First-principles data

GGA-PBEsol gives MoPd₃Se₈ [R3̄, rhombohedral] (remark: doubtful) a ΔE_mix vs. Pa3̄ PdSe₂ and Pa3̄ MoSe₂ of -60.26 meV per atom.